DFT results

Formula & Space group & Case & Method & Remark & Result \\
\hline
Sc3In2Se6 & C2/m & (010) surface, 17.3 Å film & r²SCAN+SOC & - & density of states within about 0.2 eV of the Fermi level 0.291 states/eV per atom \\
(110) InNiSb surface & F$\bar{4}$3m & 4.4 Å slab & r2SCAN & - & density of states within about 0.2 eV of the Fermi level 0.536 states/eV per atom \\
(100) Pd$_8$Au surface & I4/mmm & 4.1 Å slab & PBEsol & - & density of states within about 0.2 eV of the Fermi level 2.551 states/eV per atom \\
LaRhSn & P-62m & (10-10) surface, 12.8 Å film & HSE06 & - & density of states within about 0.2 eV of the Fermi level 0.520 states/eV per atom \\
(110) Sc$_4$TiN$_5$ surface & I4/mmm & 8.8 Å slab & HSE06 & - & density of states within about 0.2 eV of the Fermi level 0.111 states/eV per atom \\
Bi$_2$AsTe & R$\bar{3}$m & - & r2SCAN & doubtful & density of states within about 0.2 eV of the Fermi level 0.611 states/eV per atom; mean Fermi velocity 9.277 10⁵ m/s \\
ZrPdIn$_2$ & - & (001)-oriented slab, thickness: approx. 10 Å, indexing: ordered cell, substitution: Tl for outermost In & rev-vdW-DF2 & - & density of states within about 0.2 eV of the Fermi level 0.580 states/eV per atom \\
(10$\bar{1}$0) W$_3$Mo$_3$Al$_2$ surface & R32 & 10.1 Å slab & HISS & - & density of states within about 0.2 eV of the Fermi level 0.407 states/eV per atom \\